Calculated properties

monoclinic MoAu4 intermetallic (space group C2/m, monoclinic)
functional: PBEsol
density of states within about 0.4 eV of the Fermi level: 0.828 states/eV per atom
largest spin moment on one atom: 1.304 μB

MgGeAs2 (space group I-42d), +2.4% biaxial strain in the (100) plane
functional: r2SCAN
mean electron effective mass: 0.09 electron masses

monoclinic C5FeO5 (space group C2/c, monoclinic), 4.5 GPa
functional: DD-r2SCANH
calculated band gap: 6.19 eV

AgHg2AlSe2S2 (space group P1)
functional: TM
calculated band gap: 0.47 eV

SnPb12Si (space group R3m)
functional: PET-OMat-S (machine-learned potential)
remark: without LO-TO splitting
highest zone-center phonon frequency: 240 cm⁻¹

Ti2Se3 (space group R-3m), +2% uniaxial strain along [11-20], other dimensions held
functional: HISS
density of states within about 0.2 eV of the Fermi level: 0.397 states/eV per atom

BaPtIrGa2 (space group I-4m2)
functional: MACE-MPA-0 (machine-learned potential)
volume: 21.4 Å³ per atom

rhombohedral potassium uranium fluoride (KUF6) (space group R-3, rhombohedral)
functional: HSE06
remark: doubtful
lowest optical phonon at the zone centre (negative if imaginary): 47.72 cm⁻¹

cubic cesium potassium yttrium bromide (Cs2KYBr6) (space group Fm-3m, cubic), ε_biax = +1.2% in the (001) plane
functional: PET-OMAD-S+D3(BJ) (machine-learned potential)
volume: 38.2 Å³ per atom

tetragonal strontium copper oxide (SrCu2O2) (space group I41/amd, tetragonal), under uniaxial strain of +2.25% in the [110] direction, other dimensions fixed
functional: HSE06
mean electron effective mass: 0.38 electron masses

cubic silver germanide (Ag7Ge) (space group Fm-3m, cubic), ε_biax = +1% in the (001) plane
functional: PET-OMAD-S (machine-learned potential)
volume: 16.8 Å³ per atom

LaZrNO2 (space group Imma)
functional: r2SCAN+rVV10
remark: doubtful: it includes the strain energy of another functional's geometry
energy relative to the Pmma structure: -86.55 meV/atom

WFe2Ni (space group P4/mmm)
functional: PET-OMat-S (machine-learned potential)
lowest optical phonon at the zone centre (negative if imaginary): 146.2 cm⁻¹

tetragonal Hf2ReRh intermetallic (space group P4/mmm, tetragonal)
functional: LDA
remark: doubtful
mean Fermi velocity: 4.742 10⁵ m/s

monoclinic MoIrCo intermetallic (space group P21/m, monoclinic)
functional: PBEsol
lowest optical phonon at the zone centre (negative if imaginary): 144.3 cm⁻¹

tetragonal lanthanum cobalt platinum carbide (La2CoPtC) (space group P4/mmm, tetragonal), lattice fixed to that of La2CoAuC
functional: PBEsol
net magnetic moment: 0.00 μB per atom